DFT results

LC-ωPBE-D3(BJ)/SMD//B3LYP-D4 predicts that the aqueous cleavage of the Ge-Ge bond of Ge(OGeH3)3-GeH3 (a cluster model of germanium under its native oxide) by OH⁻ (3 further explicit waters, etchant at 1 mol/L, associative path) (remark: this method missed its lab check; ωB97M-V's barriers for Ge and SiGe are far above those from measured etch rates) has a Gibbs energy of activation at 25 °C taken as the largest increase from the reactants or any preceding minimum of 92.6 kJ mol⁻¹ and a log10(k_Eyring/s⁻¹) per bond at 25 °C with 1 mol/L etchant of -3.4. ωB97M-V/SMD//B3LYP-D4 predicts that Si–O bond cleavage in Si(OH)3-OSiH3 (a cluster model of SiO2) by F⁻ in aqueous solution (no further explicit waters, etchant at 1 mol/L, associative path) (remark: this method missed its lab check; with so few waters the separated reactants lie too high, so the etchant seems too reactive) has a Gibbs energy of activation at 25 °C taken as the largest increase from the reactants or any preceding minimum of 43.7 kJ mol⁻¹ and a log10(k_Eyring/s⁻¹) per bond at 25 °C with 1 mol/L etchant of 5.1. r2SCAN-D4/SMD//B3LYP-D4 gives the oxidation of the Ge–Si bond in the SiGe cluster model Ge(SiH3)(OH)2-SiH3 by Br2 in aqueous solution (3 further explicit waters, etchant at 1 mol/L, one-step oxidation) (remark: this method missed its lab check; ωB97M-V's barriers for Ge and SiGe are far above those from measured etch rates) a Gibbs energy of activation at 25 °C taken as the largest increase from the reactants or any preceding minimum of 47.1 kJ mol⁻¹ and a log10(k_Eyring/s⁻¹) per bond at 25 °C with 1 mol/L etchant of 4.5. r2SCAN-D4/SMD//B3LYP-D4 predicts that the Zn-O bond-breaking reaction between H3PO4 and Zn(OH)(H2O)2-OSn(OH)3 in water (model cluster for oxides of In, Ga, Zn or Sn, including IGZO and ITO) (3 further explicit waters, etchant at 1 mol/L, a path on which the metal first binds the new group) (remark: this method missed its lab check; the metal has fewer neighbors than in many solids, so may react far more easily than its film; the metal may hold too few waters; ωB97M-V's barriers on metals are below measured ones; forms with a further bridge, which can be much lower, were left out) has a Gibbs energy of activation at 25 °C taken as the largest increase from the reactants or any preceding minimum of 12.8 kJ mol⁻¹ and a log10(k_Eyring/s⁻¹) per bond at 25 °C with 1 mol/L etchant of 10.5.